Calculated properties

| formula | space group | case | method | surface energy γ [J/m²] |
|---|---|---|---|---|
| Pd4ZnAl3 | I4/mmm | (116) surface | r2SCAN | 1.50 |